Computed values

According to r²SCAN+rVV10, KNpH2F8 (space group P-1, No. 2) has a computed VBM–CBM gap of 1.35 eV.
At the hybrid DFT (HSE06) level, CaUO2(SeO3)2 (space group P-1, No. 2) shows a computed VBM–CBM gap of 3.70 eV.
According to DFT (r2SCAN), Mn3PdPt4 (space group Cmmm, No. 65) has a computed VBM–CBM gap of 0.00 eV.
At the DFT (r2SCAN) level, TiNi2Cu (space group I4/mmm, No. 139) shows a computed VBM–CBM gap of 0.00 eV.